[ωB97M(2)//PBE0-D3(BJ)] gas-phase reaction Fe(Me-amd)3 + H2O → Fe(OH)(Me-amd)2 + HMe-amd, Me-amd: N,N'-dimethylacetamidinato (remark: not checked against measurements; a ground state's spin is unsure): ΔH(298 K) of reaction = 14.6 kJ/mol